First-principles data

* α-In2Se3-type AlInS3 QL, atomic order S-Al-S-In-S (bottom first), switched polar state on its own relaxed lattice, vs. the polar state with its 4-fold metal below: LDA (remark: not checked against measurements) energy measured from that of the polar configuration 78.88 meV per 5-atom cell